First-principles data

Task: estimate the r2SCAN+rVV10 result for C9H7BrN2O4 (P2_1, No. 4).
Answer: 2p orbital population per N atom (occupied states) 2.8, occupied N 2p band center relative to the valence band maximum -7.26 eV, 4p orbital population per Br atom (occupied states) 5.0 and occupied Br 4p band center relative to the valence band maximum -2.53 eV

Q: What does r²SCAN give for Ga3Au2Mg3 (Cmcm, No. 63)?
A: The D(EF) with spin-orbit interaction is 0.30 per eV per atom.